| Compound | Case | Functional | Remark | Result |
|---|---|---|---|---|
| amorphous Si$_{3}$N$_{4}$ surface with 4.3 NH$_{2}$ nm⁻² and 4.3 NH nm⁻² | reaction [C11H19O2]* + MoO2Cl2 → Cl* + [C11H19O2]MoO2Cl at a full inhibitor layer of 2,2,6,6-tetramethyl-3,5-heptanedione (enol) (bound by Hthd + NH2* → C11H19O2* + NH3; 1.7 per nm²), 1.16 nm² supercell, gas pressure 10 Pa | transition-state theory on r²SCAN+rVV10 | not checked against measurements; from a constrained structure, not a true saddle; its edge-sharing tetrahedra may be unusually reactive; one patch of a glass that a learned potential made; the final products' energy is unknown; the slab has a lower form; with estimated vibrations | log10(r$_{net}$ / s⁻¹) per site at 250 °C, competing reactions neglected -29.3; log10(r$_{net}$ / s⁻¹) per site at 400 °C, competing reactions neglected -22.9; log10(r$_{net}$ / s⁻¹) per site at 550 °C, competing reactions neglected -18.7 |
| methyl-functionalized amorphous SiO$_{2}$ (model of SiOCH) with 2.8 Si-CH$_{3}$/nm² and 1.4 OH/nm² | reaction O-H* + Ru(cymene)(chd) → O-Ru(chd)(cymene·H)* (Ru(cymene)(chd) = (1,3-cyclohexadiene)(p-cymene)ruthenium) at a full inhibitor layer of bis(dimethylamino)dimethylsilane (bound by SiMe2(NMe2)2 + H* → SiC4H12N* + C2H7N; 0.7 per nm²), 1.45 nm² supercell, gas pressure 10 Pa | transition-state theory on rev-vdW-DF2//r²SCAN+rVV10 | not checked against measurements; an unconfirmed saddle; one patch of a glass that a learned potential made; the product can fall back, so it assumes a further step that takes 1 s; the slab may have a lower form; with estimated vibrations | log10(r$_{net}$ / s⁻¹) per site at 150 °C, competing reactions neglected -22.2; log10(r$_{net}$ / s⁻¹) per site at 250 °C, competing reactions neglected -21.1; log10(r$_{net}$ / s⁻¹) per site at 350 °C, competing reactions neglected -20.3 |
| bare Ru(0001) slab | reaction SiMe2(C2H4CF3)(NMe2) → SiMe2(C2H4CF3)* + NMe2* (SiMe2(C2H4CF3)(NMe2) = (dimethylamino)dimethyl(3,3,3-trifluoropropyl)silane), 1.01 nm² supercell, gas pressure 10 Pa | transition-state theory on rev-vdW-DF2//r²SCAN+rVV10 | this method missed its lab check on sticking probabilities; crowded by its periodic images; the product can fall back, so it assumes a further step that takes 1 s; with estimated vibrations | log10(r$_{net}$ / s⁻¹) per site at 150 °C, competing reactions neglected -0.9; log10(r$_{net}$ / s⁻¹) per site at 250 °C, competing reactions neglected -1.4; log10(r$_{net}$ / s⁻¹) per site at 350 °C, competing reactions neglected -1.9; log10(r$_{net}$ / s⁻¹) per site at 450 °C, competing reactions neglected -3.5 |
| a-Al$_{2}$O$_{3}$ with an OH site density of 7.2 sites/nm² | reaction [C4H9O3P]H* + MoO2Cl2 → [C4H9O3P]MoO2Cl* + HCl at a full inhibitor layer of butylphosphonic acid (bound by BuPO3H2 + OH* → PC4H10O3* + H2O; 5.4 per nm²), less one molecule per cell,, 1.11 nm² supercell, gas pressure 10 Pa | transition-state theory on r²SCAN+rVV10 | not checked against measurements; no saddle was found; one patch of a glass that a learned potential made; the products lie above the transition state; the reference layer relaxed to a lower form; the slab has a lower form; with estimated vibrations | log10(r$_{net}$ / s⁻¹) per site at 250 °C, competing reactions neglected 2.2; log10(r$_{net}$ / s⁻¹) per site at 400 °C, competing reactions neglected 1.5; log10(r$_{net}$ / s⁻¹) per site at 550 °C, competing reactions neglected 1.1 |
| a-HfO$_{2}$ with an OH site density of 6.7 sites/nm² | reaction C6H5S* + H* → PhSH at a full inhibitor layer of benzenethiol (bound by PhSH + OH* → C6H5S* + H2O; 4.2 per nm²), cell footprint 1.19 nm² | transition-state theory on rev-vdW-DF2//r²SCAN+rVV10 | r2SCAN+rVV10 missed its lab check on layers' densities and losses; one patch of a glass that a learned potential made; the loss may only thin the layer | log10(r$_{net}$ / s⁻¹) per site at 150 °C, competing reactions neglected 5.5; log10(r$_{net}$ / s⁻¹) per site at 250 °C, competing reactions neglected 7.9; log10(r$_{net}$ / s⁻¹) per site at 350 °C, competing reactions neglected 9.4; log10(r$_{net}$ / s⁻¹) per site at 450 °C, competing reactions neglected 10.4 |
| TiN(111), with a full layer of O in the places of the next N, and H on one O in three | reaction O-H* + MoO2Cl2 → O-MoO2Cl* + HCl at a full inhibitor layer of trimethoxy(propyl)silane (bound by Si(nPr)(OMe)3 + H* → SiC5H13O2* + CH4O; 1.8 per nm²), 1.62 nm² cell, gas at 10 Pa | transition-state theory on optB88-vdW//r²SCAN+rVV10 | not checked against measurements; from a constrained structure, not a true saddle; other bonds change too; the adsorbed precursor is ionized, so this holds only at about one per cell; the products lie above the transition state; with estimated vibrations | log10(r$_{net}$ / s⁻¹) per site at 250 °C, competing reactions neglected 2.2; log10(r$_{net}$ / s⁻¹) per site at 400 °C, competing reactions neglected 1.6; log10(r$_{net}$ / s⁻¹) per site at 550 °C, competing reactions neglected 1.2 |
| bare W(110) slab | reaction HfCp(NMe2)3 → Hf(C5H5)(NMe2)2* + NMe2* (HfCp(NMe2)3 = (cyclopentadienyl)tris(dimethylamido)hafnium) at a full inhibitor layer of 1-hexyne (bound by BuCCH → C6H9* + ½ H2; 5.4 per nm²), less one molecule per cell,, 1.48 nm² supercell, gas pressure 10 Pa | transition-state theory on rev-vdW-DF2//r²SCAN+rVV10 | not checked against measurements; from a constrained structure, not a true saddle; the final products' energy is unknown; with estimated vibrations | log10(r$_{net}$ / s⁻¹) per site at 150 °C, competing reactions neglected -74.6; log10(r$_{net}$ / s⁻¹) per site at 250 °C, competing reactions neglected -61.7; log10(r$_{net}$ / s⁻¹) per site at 350 °C, competing reactions neglected -52.9 |